Computed values

Compound  Space group  Case  Theory  Remark  Result
amorphous InGaZnO₄  -  H atom (neighbours Zn at 1.58 Å (which has 4 O), Zn at 1.90 Å (4 O); nearest O at 2.32 and 2.70 Å) at an O vacancy with one H 2.7 Å away (charge -1; as H on metal; the missing O was bonded to 1 In and 3 Zn; the metals nearest to the vacant site are In at 1.4 Å, Zn at 2.2 Å, Zn at 2.4 Å, Zn at 3.0 Å and In at 3.2 Å)  DFT (r2SCAN)  such values missed their lab check, which had only other elements; a learned potential made the glass; metals trap two of the electrons, and in HSE06 such forms are almost never as stable as charge +1; includes a lasting rearrangement of the glass  electric quadrupole coupling constant C_Q of the ²H nucleus 0.076 MHz; asymmetry parameter η of the electric field gradient tensor 0.13
amorphous Ga-Zn oxide (Ga:Zn = 1:1)  -  Zn atom (bonded to 5 O at 1.91 to 2.28 Å), defect-free, quenched sample 6  DFT (r2SCAN)  such values missed their lab check; a learned potential made the glass; the sign means little, as η is near 1  electric quadrupole interaction constant C_Q(⁶⁷Zn) 13.2 MHz; asymmetry parameter η of the electric field gradient tensor 0.92
wurtzite AlN  P63mc  Ca on Al's site next to Si on Al's site, charge 0, atom: N with 1 Si at 1.71 Å, 2 Al at 1.87 to 1.89 Å and 1 Ca at 2.23 Å, 1.7 Å from the defect  HSE06 ΔSCF on r²SCAN geometries  such values missed their lab check  N 1s binding energy shift with respect to the pristine bulk -0.12 eV
monoclinic HfO2  P21/c  Sn on Hf's site next to Ta on Hf's site, net spin 1 μB at charge -2 and 2 μB at charge -3  HISS  the pair isn't bound at some charges; the host also self-traps holes; such values missed their lab check  vertical emission energy for recombination of a valence band hole with the defect in charge state -3 5.32 eV
the gas-phase dissociative electron attachment e⁻ + NbFCl4 → NbCl4 + F⁻  -  -  CCSD(T)//ωB97X-D3(BJ)  not checked against measurements; some of this molecule's thresholds have a large triples correction  thermochemical reaction threshold ΔE(0 K) 1.21 eV
non-crystalline Al₂O₃ on the (2̄01) plane of beta-phase Ga₂O₃  -  O atom (bonded to 3 Ga at 1.86 to 2.05 Å; 2.1 Å from the defect's centre; 1.6 Å into the β-Ga2O3 from the interface) at an O vacancy (charge +2; 3.1 Å into the β-Ga2O3 from the interface) in a stack  HSE06 ΔSCF  atoms' shifts narrowly missed their lab check; one small model of the interface; the glass has partly ordered  O 1s core-level shift relative to the same atom in the defect-free structure 0.94 eV
gaseous V(O)Et3  -  name: triethyloxovanadium  ωB97M-V//ωB97X-D3(BJ)  -  V 3d character of the added electron's orbital in the geometry-optimised anion 85 %; C 2p character of the added electron's orbital in the geometry-optimised anion 5 %; excess-electron orbital RMS radius (optimised anion) 1.2 angstrom
SiO₂  P4₂/mnm, No. 136  rutile-type, tension parallel to [100] (other stress components fully relaxed)  DFT (PBEsol)  the same calculation in r2SCAN missed its lab check; in r2SCAN an instability sets in before the peak  ideal tensile strength (first maximum of the true stress) 34.9 GPa
MoCp2Cl2 adsorbed on Mo(110) precovered with 11.4 H per nm²  -  1.75 nm² of surface per periodic cell  rev-vdW-DF2  this method missed its lab check on clean surfaces; an adsorbed state may be short-lived; it may split as it lands; it binds differently on the clean surface  change in adsorbate binding energy from the clean surface (positive = weakened, negative = strengthened) 0.95 eV
antiparallel bilayer in AbC BaC stacking made of CdI₂-type ZnCl₂ lying on HfS₂  -  anion positions in capital letters, lowest plane first, strained to remove the lattice mismatch  r²SCAN+rVV10  not checked against measurements  relative energy ΔE (reference: AbC AcB stacking) 7.43 meV per unit cell; interlayer gap Δz between the interfacial atomic planes 3.130 angstrom; electrostatic potential step Δφ across the slab (vacuum above minus below) 51.9 mV; interlayer shear mode (SM) frequency for rigid layers 14.3 cm^-1; interlayer breathing mode frequency in the rigid-layer approximation 33.4 cm^-1; interlayer electron transfer (bottom to top) -1.29 ×10¹² cm⁻²
dissociation of adsorbed CH₃NH into CH₃N* and H* on Al-terminated Ni₂Al₃(101̄1)  -  -  rev-vdW-DF2  -  breaking N-H bond distance at the TS 1.51 angstrom; ν‡ (magnitude of the imaginary frequency, fixed slab) 1255 cm^-1; net Bader charge on the adsorbate in the activated complex -1.91 e; ZPE correction to Ea,fwd -0.23 eV
4H-SiC  P6₃mc, No. 186  Ga(Si)–Mg(Si), 4H host, one h and one k site of the Si sublattice, 0 charge state, spin-3/2, near-Cs symmetry  DD-PBE0 on HSE06 geometries  such values missed their lab check; not corrected for spin contamination; values under 150 MHz may be the supercell's  DSS -269 MHz; magnitude of the zero-field splitting parameter E (spin-spin contribution only) 11 MHz
gas-phase metathesis reaction Rh(C5HF6O2)(CO)₂ + Al(CH₃)₂Cl ⟶ RhCl(CO)₂ + Al(C5HF6O2)(CH₃)₂  -  hfac: hexafluoroacetylacetonate  ωB97X-D3(BJ)  -  internuclear separation of the reacting Rh–O bond in the first reactant 2.05 angstrom; Mayer bond index for the Rh-O bond that reacts in the first reactant 0.74; Rh Hirshfeld charge (first reactant) 0.25 e; r(Al-Cl) for the reacting bond of reactant 2 2.11 angstrom; BO_Mayer(Al–Cl) of the reacting bond in reactant 2 1.14; Hirshfeld charge at the Al center of the second reactant 0.58 e
P-4m2 phase of InAlP₂ with beryllium substituted for 6.25% of its indium atoms (6.8×10²⁰ dopants per cm³)  -  long-range-ordered alloy, regularly spaced neutral dopants, constrained to the pristine r2SCAN cell, no SO coupling  DFT (r2SCAN)  not checked against measurements  E_VBM − EF of the pure host at equal hole concentration with a homogeneous compensating background charge 0.211 eV
clean monoclinic ZrO₂(1̄11) slab  -  F atom (bonded to H, and to Zr of the surface; donating an H bond to O) of intact adsorbed HF, coverage = 0.75/nm2  r²SCAN ΔSCF on r²SCAN+rVV10 geometries  its lab check passed, but had no case like this; at best metastable, as a reacted form is lower  BE(F 1s) relative to E_vac of the surface prior to adsorption (single-line experimental calibration) 691.00 eV
amorphous In-Ga-Zn oxide (In:Ga:Zn = 1:1:4)  -  O atom (bonded to 4 Zn; 3.67 Å from the defect) at an O vacancy (charge +2; the missing O was bonded to 1 Ga and 2 Zn; nearest metals Zn at 2.1 Å, Zn at 2.3 Å, Ga at 2.9 Å, Zn at 3.1 Å and Zn at 3.2 Å)  HSE06 on r²SCAN geometries  such values missed their lab check; a learned potential made the glass  ¹⁷O NMR quadrupolar coupling parameter C_Q -2.40 MHz
gas-phase ligand exchange between AlH₂F and SiH₄ to form AlH₃ and SiH₃F  -  -  ωB97M-V//ωB97X-D3(BJ)  not checked against measurements  enthalpy of reaction at 298 K 63.9 kJ/mol; Gibbs free energy change for the reaction at 100 °C and 1 bar 63.9 kJ/mol; Gibbs free energy change for the reaction at 200 °C and 1 bar 63.9 kJ/mol; Gibbs free energy change for the reaction at 300 °C and 1 bar 63.9 kJ/mol; Gibbs free energy change for the reaction at 400 °C and 1 bar 63.8 kJ/mol
wurtzite GaN  P63mc  Fe on Ga's site next to P on N's site, charge +1, spin 2, about C3v symmetry, nucleus: N with 1 Fe at 1.91 Å and 3 Ga at 1.96 to 1.98 Å, 1.91 Å from the atom with the most spin, mean of 3 alike  hybrid DFT (HSE06)  may be spin-contaminated  principal component of A(¹⁴N) with the smallest absolute value 2.69 MHz; ¹⁴N HFC principal value Aii (second largest in magnitude) 3.52 MHz; A(¹⁴N) principal value (largest in magnitude) 5.63 MHz; core-polarization contribution to the ¹⁴N isotropic hyperfine coupling constant -1.46 MHz
GaAs  F-43m  P on As's site at the Ga core of the perfect 60° dislocation, Burgers vector 1/2⟨110⟩, line along ⟨110⟩, glide plane (111), core structure: glide set, with a 5/7 ring and a single period, one defect per 16.0 Å of line  DFT (r2SCAN)  -  shortest interatomic distance to P at the core in charge state 0 2.33 angstrom; Löwdin Q(P), core site, charge state 0 -0.09 e; lowest-energy site to core center distance (q = 0) 3.3 angstrom; excess Voronoi cell volume in the defect-free core at its preferred segregation site (charge state 0) -5.9 %
gaseous Co(NH2)(iPr-amd)⁺  -  quintet, cation of: amido(N,N'-diisopropylacetamidinato)cobalt  ωB97X-D3(BJ)  a ground state's spin is unsure  ZPE 7.349 eV
amorphous In-Ga-Zn-O (In:Ga:Zn = 3:1:1)  -  O vacancy holding one H (charge 0; as H on metal; the missing O was bonded to 2 In and 2 Zn; nearest metals Zn at 1.9 Å, In at 2.3 Å, In at 2.3 Å, Zn at 2.5 Å and Zn at 3.1 Å)  HSE06 on r²SCAN geometries  not checked against measurements; a learned potential made the glass; it may ionize in a larger cell; this form is never the stable one in HSE06  standard deviation of the full EPR spectrum due to In, Ga and H hyperfine splittings 513.0 mT; rms EPR linewidth ΔB_rms (whole pattern, In, Ga and H hyperfine structure, top-contributing nucleus left out) 19.9 mT; effective fraction of the ~170-atom cell over which the spin is delocalised (participation ratio) 0.035
Nb 3-atom cluster supported on TiN(111) with a complete O layer occupying the next layer of N sites  -  most stable configuration found, no reaction with the surface  DFT (PBEsol)  the same calculation in r2SCAN+rVV10 missed its lab check; rests on an intact structure that is metastable against reacting with the surface; the program warned about an electronic state; an idealized termination  per-atom atomisation energy of the adsorbed cluster into gas-phase atoms, leaving the clean slab 5.90 eV
one Cd atom on a free-standing trigonal-prismatic (1H) MoTe₂ monolayer lacking one Te atom in the upper face and the Te atom directly beneath it  -  -  rev-vdW-DF2 on r²SCAN+rVV10 geometries  the same calculation in r2SCAN+rVV10 missed its lab check; at its deepest site the atom has taken the place of one Mo, which it pushed off  binding energy at the most stable site, relative to the free atom (positive = bound) 0.13 eV; energy relative to an adatom on the pristine sheet at its deepest site 0.03 eV
the gas-phase reaction Cu(nacnac)(PH3) → Cu(nacnac) + PH3  -  nacnac: N,N'-dimethyl-2,4-pentanediiminato  a collision-limit estimate on CCSD(T)//PBE0-D3(BJ)  not checked against measurements  upper-bound log10 k(p→∞) at 200 °C, with k in s⁻¹ 6.3; upper-bound log10 k(p→∞) at 300 °C, with k in s⁻¹ 8.3; upper-bound log10 k(p→∞) at 400 °C, with k in s⁻¹ 9.6
Cu(hfac)(vtms) adsorbed on Al-terminated θ-CuAl2(001) precovered with 1.6 hfac per nm²  -  1.83 nm² cell, hfac: hexafluoroacetylacetonate, vtms: vinyltrimethylsilane, SiC5H12  optB88-vdW//rev-vdW-DF2  the same calculation in rev-vdW-DF2 missed its lab check on clean surfaces; the surface itself rearranges; the layer rearranges into a higher form than its reference, and a lower one may exist; it may split as it lands; it binds differently on the clean surface  change in adsorbate binding energy from the clean surface (positive = weakened, negative = strengthened) 0.69 eV
ZrHfO₄  Pc, No. 7  Zn(Hf), polar orthorhombic phase, Hf and Zr in alternate (001) planes, charge -1, spin 1/2, about C1 symmetry, nucleus: Hf with 7 O at 2.02 to 2.26 Å, 2.26 Å from the atom with the most spin  r²SCAN on HSE06 geometries  this charge is never the stable one  spin density integrated over the atom's Voronoi cell -0.012 electrons
reactant complex of the gas-phase ligand exchange Ru(acac)2(CO)2 + AlCl3 → Ru(acac)Cl(CO)2 + Al(acac)Cl2  -  singlet; acac: acetylacetonate  ωB97X-D3(BJ)  -  r_Ru–O (bond cleaved in the reaction) 2.07 angstrom; MBO of the Ru–O bond that breaks in the reaction 0.66; r_Al–Cl (bond cleaved in the reaction) 2.11 angstrom; MBO of the Al–Cl bond that breaks in the reaction 1.13; distance between the Ru and Cl atoms that become bonded in the reaction 3.79 angstrom; Ru-Cl MBO (bond formed on reaction) 0.00
otherwise H-terminated Si(110)  -  band of the rock of GeH3 bonded to Ge (2 modes per cell) at the reacting site after the step GeH4(g) → GeH3* + H* (at two bonded surface atoms (bare Ge and bare Ge)), cell covering 1.3 square nanometres  DFT (PBEsol)  not checked against measurements; the product may have lower forms  IR intensity per cell with the field normal to the surface 1.2 km/mol
CoSi  P2₁3, No. 198  S hopping between interstitial positions, rate-limiting transition state for 3D diffusion, S with 3 Co and 3 Si neighbors  DFT (r2SCAN)  -  lower S vibrational frequency ħω normal to the jump path in a rigid host lattice 54 meV; ħω of S (stiffer of two modes perpendicular to the path, fixed host) 61 meV
fcc Cu Σ27(115)[11̄0] symmetric tilt grain boundary with a solute Mg atom  -  areal solute density 1/1.00 nm⁻²  RPBE  the same calculation in r2SCAN missed its lab check  E_seg at the most favorable segregation site, relative to a substitutional site in bulk Cu (negative if bound) -0.43 eV
amorphous In-Ga-Zn-O (In:Ga:Zn = 4:1:1)  -  In atom (bonded to 5 O and 1 H; to 5 O without the defect; 2.02 Å from the defect) at interstitial H (charge -1; as H on metal; nearest metals In at 1.9 Å, In at 2.0 Å, In at 2.7 Å, In at 2.9 Å and In at 3.5 Å)  HSE06 on r²SCAN geometries  such values missed their lab check, which had only other elements; a learned potential made the glass; usually not the lowest form at this charge  indium-115 quadrupolar coupling C_Q -145 MHz
HfSiO₄  I4₁/amd, No. 141  F(O)–Y(Hf), charge +1, spin 1/2, about Cs symmetry, nucleus: O with 1 Si at 1.69 Å, 1 Hf at 2.27 Å and 1 Y at 2.45 Å, with the most spin  hybrid DFT (HSE06)  -  ¹⁷O HFC principal value Aii (lowest in magnitude) 63.2 MHz; intermediate-magnitude principal value of the ¹⁷O hyperfine tensor 63.8 MHz; oxygen-17 hyperfine interaction tensor eigenvalue farthest from zero -262 MHz; core-polarization contribution to the ¹⁷O isotropic hyperfine coupling constant 91.3 MHz